Computed values

| crystal | symmetry | theory | energy of mixing ΔE_mix (reference states: Ba2GeP2 and Ba2SnP2, both in space group P21/c) [meV per atom] |
|---|---|---|---|
| Ba4SnGeP4 | No. 4 | r2SCAN | 7.123 |